First-principles data

With HSE06, we obtain for a neutral Ca interstitial in CaNiGa4 (Pmma) (24-atom cell, from the pure elements) (remark: doubtful: it includes the strain energy of another functional's geometry) an E<sub>form</sub> of 4.3 eV.
With PBEsol, we obtain for LuFe4B (P6/mmm) a lattice parameter along the a axis of 4.910 Å and a lattice constant c of 6.923 Å. In the lab, it shows a = 5.007 Å (CeCo4B type, 298 K).
With rVV10, we obtain for a sheet of ScSbSe<sub>2</sub>Te (Cm) (thickness 1 layer) (remark: doubtful) an ionisation energy of 5.0 eV.
Calculations on the (100) surface plane of MgCo<sub>4</sub>Ge<sub>6</sub> (I-42m) (9.1 Å thick film) with r2SCAN yield a work function of 4.5 eV.
Calculations on a (110) film of Ru<sub>2</sub>Rh<sub>2</sub>NiAl<sub>5</sub> (~8 Å thick, outermost Ru replaced by Cu) with vdW-DF3-opt1 yield a work function of 5.0 eV.
Calculations on neutral V<sub>La</sub> in LaZrTaN<sub>3</sub> (P2<sub>1</sub>/m) (supercell size: 24 atoms) with PBEsol yield a density of states within about 0.4 eV of the Fermi energy of 0.371 states/eV per atom.
With r2SCAN, we obtain for the (110) surface plane of Sr<sub>3</sub>Au<sub>2</sub>Sn (P4/mmm) (8.0 Å thick film) a surface energy γ of 0.6 J m-2.
With r2SCAN, we obtain for In<sub>Hg</sub> (4-fold site) in Cs<sub>5</sub>Hg<sub>19</sub> (I4/m) (1-in-19 replacement) a substitution energy E<sub>sub</sub> of 0.4 eV.
With HSE06, we obtain for TiNi3Si4 (Pmc21) a density of states within about 0.4 eV of the Fermi energy of 0.306 states/eV per atom.
With HSE06, we obtain for La<sub>4</sub>PSe<sub>2</sub>S (I4/mmm) a c<sub>33</sub> of 184.0 GPa, a c<sub>44</sub> of 27.67 GPa, an energy relative to the composition-weighted average of La<sub>4</sub>PSe<sub>3</sub> and La<sub>4</sub>PS<sub>3</sub> in their I4/mmm forms of 12.64 meV per atom, a Poisson's ratio (Voigt–Reuss–Hill average) of 0.264, an aggregate compressional wave velocity V<sub>P</sub> of 4.802 km/s and a polycrystalline transverse sound velocity of 2.721 km/s.
Calculations on LaAuSi (P-6m2) with PET-OMat-S (machine-learned potential) yield a G<sub>H</sub> of 38.27 GPa, a VRH Young's modulus of 99.67 GPa, a c<sub>11</sub> of 157.8 GPa, a c<sub>12</sub> of 70.45 GPa, a c<sub>13</sub> of 56.28 GPa and a c<sub>33</sub> of 99.85 GPa.
Calculations on Fe substituting for V in α-V2O5 (Pmmn) (1 in 8) with r2SCAN (remark: doubtful) yield a substitution energy E<sub>sub</sub> of 5.6 eV.